Computed values

trirutile-type MgBi2O6 (100) surface, outermost layer 3 O, subsurface Bi2Mg
functional: r²SCAN
calculated surface electronic gap: 0.10 eV

Hf5Si4 (100) surface in P41212, outermost layer Si, subsurface a half layer of Hf and Hf2Si
functional: r²SCAN
γ_surf: 2.10 J m-2

aeschynite-type WCrYO6 (100) surface, outermost layer a half layer of O, subsurface a half layer of O, WO, Cr, O, Y, 2 O, 2 O, Y, O, Cr, WO, 2 O, 2 O and WO, from the bulk band edges
functional: r2SCAN+U
electron affinity (EA): 5.06 eV

wolframite-type NiMoO4 in P2/c, O migration by the vacancy mechanism, charge: -2, path: the easiest
functional: r2SCAN+U on a learned potential's paths
activation energy for migration: 1.05 eV

Mn0.75Co0.25Sn2 in I4/mcm, statistically disordered mixed crystal
functional: r²SCAN
mean absolute spin magnetic moment within Mn atomic spheres: 3.52 μB
mean absolute spin magnetic moment within Co atomic spheres: 1.44 μB

Cu2AgPS4 in Pmn21, S-site Cl, 4b site (0.22, 0.66, 0.63)
functional: HSE
remark: further charges may be stable
trap level Et − Ev (-/+): 1.08 eV
trap depth Ec − Et (-/+): 1.34 eV

BN (110) surface in F-43m, outermost layer a half layer of BN, subsurface BN
functional: r²SCAN
calculated surface electronic gap: 3.24 eV

CuIn3P2S2 in P-4m2, (114) surface, ending in CuIn3P2S2 over CuIn3P2S2, from the bulk band edges
functional: HSE
ionisation energy: 5.46 eV

ZrRhNaO4 in Imma, Na-site Mg, at the allowed chemical potentials that minimize its formation energy
functional: r2SCAN with HSE06 band edges
formation energy at the VBM for charge state +1: -1.14 eV
formation energy at the VBM for charge state 0: 0.82 eV

m-ZrO2, N–La defect pair (N_O–La_Zr)
functional: HSE
remark: the host may rearrange around La_Zr–N_O(+6); La_Zr–N_O(+6) may not be converged; the host may rearrange around La_Zr(+2)
association energy for Fermi level at the host's own trapped hole's level (positive if bound): 1.21 eV

Ag2GaBS4 in I-4, (110) surface, ending in S over AgB, from the bulk band edges
functional: r²SCAN
ionisation energy: 5.97 eV

Mo2ZnO4 in Fd-3m
functional: r2SCAN+U
ΔE_hull: 0.0 meV atom⁻¹
mass per unit volume: 6.34 g/cm3